A S substitutional on N adjacent to H in an interstitial position in boron nitride (F4̄3m, cubic) (q = 0) was studied in DFT (r2SCAN), where its Bader charge of B (one atom 0.4 Å from the defect's centre) equals 2.08 e, its Bader charge of N (mean over 3 atoms 1.6 Å from the defect's centre) equals -2.19 e, its Bader charge of B (mean over 3 atoms 2.5 Å from the defect's centre) equals 2.19 e, its Bader charge of B (mean over 3 atoms 2.8 Å from the defect's centre) equals 2.12 e, its Bader charge of N (mean over 3 atoms 3.0 Å from the defect's centre) equals -2.19 e and its Bader charge of N (one atom 3.1 Å from the defect's centre) equals -2.19 e.